amorphous SiO<sub>2</sub> with a methylated surface, used as a model of SiOCH, having 2.8 Si-CH<sub>3</sub> and 1.4 OH per square nanometer, reaction GeH4 → GeH3* + H* (with the H going to the surface's O, opening one of the surface's Si-O bonds), lateral cell area 1.45 nm², under 10 Pa of gas
functional: transition-state theory on HSE06-D3(BJ)//r2SCAN+rVV10
remark: r2SCAN+rVV10 missed its lab check on sticking probabilities; a lower path may exist; one patch of a glass that a learned potential made; the slab may have a lower form; with estimated vibrations
base-10 logarithm of the per-site net rate in s⁻¹ at 150 °C, assuming no competing reactions: -28.0
base-10 logarithm of the per-site net rate in s⁻¹ at 250 °C, assuming no competing reactions: -22.3
base-10 logarithm of the per-site net rate in s⁻¹ at 350 °C, assuming no competing reactions: -18.5
base-10 logarithm of the per-site net rate in s⁻¹ at 450 °C, assuming no competing reactions: -15.7

amorphous Si<sub>3</sub>N<sub>4</sub>, surface groups: 4.3 NH<sub>2</sub>/nm² + 4.3 NH/nm², reaction N-H* + MoO2Cl2 → N-MoO2Cl* + HCl at a full inhibitor layer of benzenethiol (bound by PhSH + NH2* → C6H5S* + NH3; 3.4 per nm²), less one molecule per cell,, lateral cell area 1.16 nm², under 10 Pa of gas
functional: transition-state theory on rev-vdW-DF2//r2SCAN+rVV10
remark: not checked against measurements; its edge-sharing tetrahedra may be unusually reactive; one patch of a glass that a learned potential made; other bonds change too; the slab has a lower form; with estimated vibrations
base-10 logarithm of the per-site net rate in s⁻¹ at 250 °C, assuming no competing reactions: -3.4
base-10 logarithm of the per-site net rate in s⁻¹ at 400 °C, assuming no competing reactions: -2.7
base-10 logarithm of the per-site net rate in s⁻¹ at 550 °C, assuming no competing reactions: -2.2

NH<sub>2</sub>/NH<sub>3</sub>-terminated AlN(0001), with NH<sub>2</sub> on 3/4 and NH<sub>3</sub> on 1/4 of the topmost Al atoms, reaction AcOH → C2H3O2* + H* (AcOH = acetic acid), lateral cell area 1.00 nm², under 10 Pa of gas
functional: transition-state theory on r2SCAN+rVV10
remark: this method missed its lab check on sticking probabilities; the polar slab has an unscreened field; the product can fall back, so it assumes a further step that takes 1 s
base-10 logarithm of the per-site net rate in s⁻¹ at 150 °C, assuming no competing reactions: -3.5
base-10 logarithm of the per-site net rate in s⁻¹ at 250 °C, assuming no competing reactions: -5.3
base-10 logarithm of the per-site net rate in s⁻¹ at 350 °C, assuming no competing reactions: -6.6
base-10 logarithm of the per-site net rate in s⁻¹ at 450 °C, assuming no competing reactions: -7.4

amorphous Al<sub>2</sub>O<sub>3</sub> with 7.2 OH/nm², reaction Mo(CO)6 → Mo(CO)5* + CO at a full inhibitor layer of isopropanol (bound by iPrOH + OH* → C3H7O* + H2O; 3.6 per nm²), less one molecule per cell,, lateral cell area 1.11 nm², under 10 Pa of gas
functional: transition-state theory on ωB97M-V//r2SCAN+rVV10
remark: not checked against measurements; one patch of a glass that a learned potential made; the slab has a lower form; with estimated vibrations
base-10 logarithm of the per-site net rate in s⁻¹ at 150 °C, assuming no competing reactions: -10.9
base-10 logarithm of the per-site net rate in s⁻¹ at 250 °C, assuming no competing reactions: -8.8
base-10 logarithm of the per-site net rate in s⁻¹ at 350 °C, assuming no competing reactions: -7.4

clean Ru(0001), reaction HfCp(NMe2)3 → C11H22HfN3* + H* (by C-H scission; HfCp(NMe2)3 = (cyclopentadienyl)tris(dimethylamido)hafnium) at a full inhibitor layer of butanethiol (bound by BuSH → C4H9S* + ½ H2; 5.7 per nm²), lateral cell area 1.57 nm², under 10 Pa of gas
functional: transition-state theory on r2SCAN+rVV10
remark: not checked against measurements; a surface atom is drawn up, over an unknown barrier; from a constrained structure, not a true saddle; the final products' energy is unknown; the inhibitors move aside, over an unknown barrier; with estimated vibrations
base-10 logarithm of the per-site net rate in s⁻¹ at 150 °C, assuming no competing reactions: -69.4
base-10 logarithm of the per-site net rate in s⁻¹ at 250 °C, assuming no competing reactions: -57.5
base-10 logarithm of the per-site net rate in s⁻¹ at 350 °C, assuming no competing reactions: -49.3

clean Ta(110), reaction MoCl5 → MoCl4* + Cl*, lateral cell area 1.23 nm², under 10 Pa of gas
functional: transition-state theory on r2SCAN+rVV10
remark: this method missed its lab check on sticking probabilities; a lower, reacted state exists; no saddle was found; the path is probably at a poor site; the product can fall back, so it assumes a further step that takes 1 s
base-10 logarithm of the per-site net rate in s⁻¹ at 150 °C, assuming no competing reactions: -4.3
base-10 logarithm of the per-site net rate in s⁻¹ at 250 °C, assuming no competing reactions: -3.5
base-10 logarithm of the per-site net rate in s⁻¹ at 350 °C, assuming no competing reactions: -3.0
base-10 logarithm of the per-site net rate in s⁻¹ at 450 °C, assuming no competing reactions: -2.7

W(110) surface covered by half a monolayer of oxygen on triply coordinated sites in a (2×1) pattern, reaction SiMe3(NMe2) → C5H14NSi* + H* (by C-H scission, on the surface's metal atoms; SiMe3(NMe2) = (dimethylamino)trimethylsilane), lateral cell area 1.13 nm², under 10 Pa of gas
functional: transition-state theory on rev-vdW-DF2//r2SCAN+rVV10
remark: this method missed its lab check on sticking probabilities; a lower path may exist; assumes that the H is carried off
base-10 logarithm of the per-site net rate in s⁻¹ at 150 °C, assuming no competing reactions: 4.3
base-10 logarithm of the per-site net rate in s⁻¹ at 250 °C, assuming no competing reactions: 3.8
base-10 logarithm of the per-site net rate in s⁻¹ at 350 °C, assuming no competing reactions: 3.2
base-10 logarithm of the per-site net rate in s⁻¹ at 450 °C, assuming no competing reactions: 2.8

TiN (100), bare, reaction Mo(PhEt)2 → Mo(PhEt)* + PhEt* (Mo(PhEt)2 = bis(ethylbenzene)molybdenum) at a full inhibitor layer of pyridine (bound by pyridine → C5H4N* + ½ H2; 4.5 per nm²), lateral cell area 1.78 nm², under 10 Pa of gas
functional: transition-state theory on r2SCAN+rVV10
remark: not checked against measurements; a structure isn't fully relaxed; from a constrained structure, not a true saddle; its electronic state is in doubt; the final products' energy is unknown; with estimated vibrations
base-10 logarithm of the per-site net rate in s⁻¹ at 150 °C, assuming no competing reactions: -95.3
base-10 logarithm of the per-site net rate in s⁻¹ at 250 °C, assuming no competing reactions: -77.4
base-10 logarithm of the per-site net rate in s⁻¹ at 350 °C, assuming no competing reactions: -65.2

amorphous HfO<sub>2</sub> with 6.7 OH/nm², reaction [C2H5O]* + HfI4 → I* + [C2H5O]HfI3 at a full inhibitor layer of ethanol (bound by EtOH + OH* → C2H5O* + H2O; 5.9 per nm²), less one molecule per cell,, lateral cell area 1.19 nm², under 10 Pa of gas
functional: transition-state theory on r2SCAN+rVV10
remark: not checked against measurements; a lower path may exist; from a constrained structure, not a true saddle; in the adsorbed product the ligand only bridges to the surface; one patch of a glass that a learned potential made; the top may be a constrained point on the way into the layer; with estimated vibrations
base-10 logarithm of the per-site net rate in s⁻¹ at 150 °C, assuming no competing reactions: -2.0
base-10 logarithm of the per-site net rate in s⁻¹ at 250 °C, assuming no competing reactions: -2.0
base-10 logarithm of the per-site net rate in s⁻¹ at 350 °C, assuming no competing reactions: -2.0

amorphous TiO<sub>2</sub> with 4.1 OH/nm², reaction SiMe3(NMe2) → SiC5H15N(H)* (in which the surface's O-H bond parts, with what it took from the surface in brackets; SiMe3(NMe2) = (dimethylamino)trimethylsilane), lateral cell area 1.46 nm², under 10 Pa of gas
functional: transition-state theory on r2SCAN+rVV10
remark: this method missed its lab check on sticking probabilities; no saddle was found; one patch of a glass that a learned potential made; the product can fall back, so it assumes a further step that takes 1 s
base-10 logarithm of the per-site net rate in s⁻¹ at 150 °C, assuming no competing reactions: 1.9
base-10 logarithm of the per-site net rate in s⁻¹ at 250 °C, assuming no competing reactions: -1.2
base-10 logarithm of the per-site net rate in s⁻¹ at 350 °C, assuming no competing reactions: -3.4
base-10 logarithm of the per-site net rate in s⁻¹ at 450 °C, assuming no competing reactions: -4.9

clean Mo(110), reaction Mo(NMe2)4 → Mo(NMe2)3* + NMe2* (Mo(NMe2)4 = tetrakis(dimethylamido)molybdenum) at a full inhibitor layer of (dimethylamino)trimethylsilane (bound by SiMe3(NMe2) → SiC5H14N* + ½ H2; 2.0 per nm²), lateral cell area 1.54 nm², under 10 Pa of gas
functional: transition-state theory on optB88-vdW//r2SCAN+rVV10
remark: not checked against measurements; a structure isn't fully relaxed; from a constrained structure, not a true saddle; the final products' energy is unknown; the inhibitors move aside, over an unknown barrier; the top may be a constrained point on the way into the layer; with estimated vibrations
base-10 logarithm of the per-site net rate in s⁻¹ at 150 °C, assuming no competing reactions: -39.1
base-10 logarithm of the per-site net rate in s⁻¹ at 250 °C, assuming no competing reactions: -32.6
base-10 logarithm of the per-site net rate in s⁻¹ at 350 °C, assuming no competing reactions: -28.1

Cu<sub>2</sub>O(100) with 5.6 bridging OH/nm² (model of native copper oxide), reaction Hf(NEtMe)4 → Hf(NEtMe)3* + NEtMe* (with further changes of bonds; Hf(NEtMe)4 = tetrakis(ethylmethylamido)hafnium), lateral cell area 1.43 nm², under 10 Pa of gas
functional: transition-state theory on rev-vdW-DF2//r2SCAN+rVV10
remark: this method missed its lab check on sticking probabilities; a higher saddle may lie on the way; an unconfirmed saddle; from a constrained structure, not a true saddle; other bonds change too; the product can fall back, so it assumes a further step that takes 1 s; with estimated vibrations
base-10 logarithm of the per-site net rate in s⁻¹ at 150 °C, assuming no competing reactions: 1.2
base-10 logarithm of the per-site net rate in s⁻¹ at 250 °C, assuming no competing reactions: -0.1
base-10 logarithm of the per-site net rate in s⁻¹ at 350 °C, assuming no competing reactions: -1.9
base-10 logarithm of the per-site net rate in s⁻¹ at 450 °C, assuming no competing reactions: -4.0